formula & space group & case & functional & result \\
\hline
Hf-Au compound HfAu & P4/nmm, #129 & relaxed using the r2SCAN functional & LAK & specific Sharvin conductance, (001) plane 0.363 ×10¹⁵ S/m²; specific Sharvin conductance, (100) plane 0.578 ×10¹⁵ S/m²; specific Sharvin conductance, (110) plane 0.546 ×10¹⁵ S/m²; specific Sharvin conductance, (101) plane 0.547 ×10¹⁵ S/m²; specific Sharvin conductance, (111) plane 0.524 ×10¹⁵ S/m² \\
twin boundary on the (433) plane in C11b WSi$_2$ & - & - & r2SCAN & distance from the centre of the largest interstitial void to the nearest atomic nucleus 2.12 Å \\